## CaO, in the unit cell of SrO
DFT (r2SCAN) results
mean nearest-neighbour distance: 2.585 Å
average Ca-site bond length (6 nearest neighbors): 2.585 Å

## NbW3Se6Te2, 2D form
DFT (PBEsol) results
mean nearest-neighbour distance: 2.564 Å
thickness t measured between outermost atomic centres: 3.621 Å
lattice parameter a: 6.702 Å
lattice parameter b: 11.54 Å
average Nb-site bond length (6 nearest neighbors): 2.630 Å

## Mg5ZnO6 (C2/m), (010) in-plane biaxial strain of +1.5%, no out-of-plane cell relaxation
DFT (PBE) results
mean nearest-neighbour distance: 2.141 Å
distance from oxygen to the closest atom in its first coordination shell: 2.128 Å
maximum first-shell bond length around oxygen: 2.192 Å

## SrFeO2 (P4/mmm), (001) in-plane biaxial strain of +2.4%, no out-of-plane cell relaxation
DFT (PBEsol) results
mean nearest-neighbour distance: 2.129 Å
distance from oxygen to the closest atom in its first coordination shell: 1.965 Å
maximum first-shell bond length around oxygen: 1.965 Å